Calculated properties

[DFT-r2SCAN] 4H-silicon carbide, Gd_{C}, 2a site, CN = 4 (Si), d_avg = 1.89 Å: net atomic charge of Gd from Bader analysis, defect charge state +5 = 1.65 e, net atomic charge of Gd from Bader analysis, defect charge state +4 = 1.53 e, net atomic charge of Gd from Bader analysis, defect charge state +3 = 1.14 e, net atomic charge of Gd from Bader analysis, defect charge state +2 = 1.06 e, net atomic charge of Gd from Bader analysis, defect charge state +1 = 0.98 e, net atomic charge of Gd from Bader analysis, defect charge state 0 = 1.18 e
[DFT-r2SCAN] hafnium oxide (P4_2/nmc), Gd_{Hf} (remark: this charge state isn't settled): net atomic charge of Gd from Bader analysis, defect charge state +1 = 2.22 e
[DFT-r2SCAN] m-zirconia, Gd_{Zr} (remark: this charge state isn't settled): net atomic charge of Gd from Bader analysis, defect charge state +1 = 2.19 e
[DFT-r2SCAN] cuprite cuprous oxide, Gd_{Cu}: net atomic charge of Gd from Bader analysis, defect charge state +2 = 2.03 e
[r2SCAN+rVV10] molybdenite (molybdenum disulfide) (P6_3/mmc), Gd_{Mo} (remark: this charge state isn't settled): net atomic charge of Gd from Bader analysis, defect charge state -1 = 1.60 e
[DFT-r2SCAN] InAl7N8 (Cm), Gd_{In}, alloy with an ordered atomic arrangement: net atomic charge of Gd from Bader analysis, defect charge state 0 = 1.84 e